Computed values

According to DFT (PBEsol), monoclinic Cu<sub>2</sub>GeO<sub>3</sub> [Cm, No. 8] has a calculated band-gap energy of 0.00 eV.

At the r2SCAN+D3(BJ) level, monoclinic C<sub>10</sub>H<sub>6</sub>Ga<sub>2</sub>F<sub>4</sub>N<sub>4</sub> [C2/m, No. 12] shows a calculated band-gap energy of 4.16 eV.

At the DFT (PBEsol) level, orthorhombic Ir<sub>2</sub>Ti [Cmmm, No. 65] shows a compression modulus of 293 GPa.

At the HSE06 hybrid DFT level, hexagonal iron monosilicide [P6<sub>3</sub>/mmc, No. 194] (NiAs-type input structure) (remark: doubtful) shows a maximum site-projected spin moment of 2.143 μB.

According to DFT (PBEsol), monoclinic Ag<sub>2</sub>Se<sub>3</sub>Si [P2<sub>1</sub>/c, No. 14] has a volume of 23.3 Å3/atom.

At the r2SCAN meta-GGA level, paraelectric barium aluminate ((0001)-plane biaxial strain: +2.4%, cell clamped out of plane) shows an electron effective mass m* of 0.45 m0.

According to DFT (PBEsol), tetragonal magnesium metastannate [P4/mbm, No. 127] has a formation energy of -1.85 eV atom⁻¹.

At the SOGGA level, orthorhombic dicobalt germanide [Pnma, No. 62] (under uniaxial strain of +1.6% in the [010] direction) shows a net magnetization of 0.33 Bohr magnetons per atom.